cubic tantalum carbide (100) grown on orthorhombic Bi2Al4O9 (010) by r2SCAN+rVV10 (remark: this method failed a lab check: work of separation) => work of separation 0.662 J/m²
tetragonal yttrium disilicide (101)/orthorhombic magnesium silicon nitride (100) interface by r2SCAN+rVV10 with HSE06 band edges (remark: this method failed a lab check: a barrier's change between two metals on one substrate) => electron barrier 2.95 eV, hole barrier 2.64 eV
Fm-3m Au(100) on Fm-3m KBr(100) by r2SCAN+rVV10 with HSE06 band edges (remark: this method failed a lab check: a barrier's change between two metals on one substrate) => electron barrier 2.81 eV, hole barrier 2.71 eV
cubic barium fluoride (110) grown on orthorhombic beryllium aluminate (010) by r2SCAN+rVV10 => work of separation 1.04 J/m², shortest distance across 1.77 Å, interface dipole -1.51 eV
cubic SrTl (100) grown on tetragonal zirconia (001) by r2SCAN+rVV10 (remark: this method failed a lab check: work of separation) => work of separation 1.07 J/m²
monoclinic Pd7Se2 (001)/cubic copper tantalum selenide (100) interface by r2SCAN+rVV10 with HSE06 band edges (remark: this method failed a lab check: a barrier's change between two metals on one substrate) => electron barrier 1.23 eV, hole barrier 1.16 eV
I4/mmm La2O2Te(101) on P-4m2 AlGaAs2(100) [zincblende (110)] by r2SCAN+rVV10 => work of separation 0.503 J/m², shortest distance across 2.63 Å, interface dipole -1.77 eV
cubic cesium chloride (110) grown on monoclinic lanthanum oxyorthosilicate (010) by r2SCAN+rVV10 => work of separation 0.461 J/m², shortest distance across 2.76 Å, interface dipole -0.837 eV
cubic ruthenium aluminide (100) grown on indium monoselenide (0001) [P-6m2] by r2SCAN+rVV10 (remark: this method failed a lab check: work of separation) => work of separation 1.85 J/m²
Ir(111) on ZnO(11−20) (wurtzite structure) by r2SCAN+rVV10 (remark: this method failed a lab check: a work of adhesion's change between two substrates) => work of separation 1.61 J/m², work of adhesion (at most twice the metal's surface energy) 1.61 J/m², contact angle 117 degrees
cubic HoNiSb (100) grown on tetragonal barium titanate (100) by r2SCAN+rVV10 => work of separation 1.68 J/m², shortest distance across 1.80 Å, interface dipole -0.283 eV
tetragonal bismuth oxyselenide (101) grown on hexagonal thallium indium disulfide (0001) by r2SCAN+rVV10 => work of separation 0.560 J/m², shortest distance across 2.59 Å, interface dipole -0.487 eV
Pmc21 ScAlN2(010) [wurtzite (10-10)] on P42/mnm SnO2(100) by r2SCAN+rVV10 with HSE06 band edges => valence offset (film less substrate) 1.55 eV, conduction offset (film less substrate) 2.91 eV
R-3c Zr3O(10-11) on P4/nmm Ba2OTe(001) by r2SCAN+rVV10 with HSE06 band edges (remark: this method failed a lab check: a barrier's change between two metals on one substrate) => electron barrier 0.0722 eV, hole barrier 2.34 eV
Mg2Ge2AsP3 (C2, #5) by HSE06 hybrid DFT => calculated band gap 2.03 eV
cubic VTc (100) grown on tetragonal silver aluminum sulfide (101) by r2SCAN+rVV10 => shortest distance across 2.47 Å, interface dipole -0.247 eV